Ru(EtCp)2 adsorbed on bare β-Mo2N(001), coverage 0.69 per nm², intact | r²SCAN+rVV10 (remark: partly dissociated, with a bond stretched by over 18%; the surface is metastable, as it has a lower form) | d_min(Ru_ads-Mo_surf): 2.35 Å